Computed values

According to r²SCAN+rVV10, orthorhombic La3TaO7 (100) grown on orthorhombic Bi2GeO5 (100) has a work of separation of 1.39 J/m², a shortest distance across of 2.06 Å and an interface dipole of -3.15 eV. According to r²SCAN+rVV10, a Sb (0001) coating on CaTiO3 (001) (orthorhombic perovskite structure) (remark: this method failed a lab check: a work of adhesion's change between two substrates) has a work of separation of 0.340 J/m², a work of adhesion (at most twice the metal's surface energy) of 0.341 J/m² and a contact angle of 82.3 degrees. At the r²SCAN+rVV10 level, hexagonal Mg (0001) grown on tetragonal Mo5Si3 (101) shows a work of separation of 2.42 J/m², a shortest distance across of 2.63 Å and a contact potential of -0.649 eV. According to r²SCAN+rVV10, 3C-Ag (110) grown on orthorhombic Sr2PdO3 (001) (remark: this method failed a lab check: work of separation) has a work of separation of 1.09 J/m². According to r²SCAN+rVV10, I4/mmm CaO2(001) on I41/a CaWO4(001) has a work of separation of 0.477 J/m², a shortest distance across of 2.37 Å and an interface dipole of 0.146 eV. At the r²SCAN+rVV10 level, tetragonal Pt2Si (100) grown on trigonal BaMg2P2 (0001) (remark: this method failed a lab check: work of separation) shows a work of separation of 1.63 J/m². At the r²SCAN+rVV10 level, face-centered cubic Rh (111) grown on orthorhombic Cu3Sn (100) shows a work of separation of 4.09 J/m², a shortest distance across of 2.64 Å and a contact potential of 0.409 eV. At the r²SCAN+rVV10 level, monoclinic LuTaO4 (010) grown on monoclinic Nb2O5 (111) shows a work of separation of 1.12 J/m², a shortest distance across of 1.97 Å and an interface dipole of 0.337 eV.